Calculated properties

With r2SCAN, we obtain for ErS2 (P21/c) (T/K = 600) a median mean free path Λ of thermal energy carriers of 8.9 nm, a median velocity of the phonons responsible for heat conduction of 2.3 km/s and a τ_median of heat-conducting phonons of 3.7 ps. Calculations on MnPSe3 (R-3) (T/K = 600) with r2SCAN+rVV10 yield a median mean free path Λ of thermal energy carriers of 18 nm, a median velocity of the phonons responsible for heat conduction of 2.3 km/s and a τ_median of heat-conducting phonons of 6.2 ps.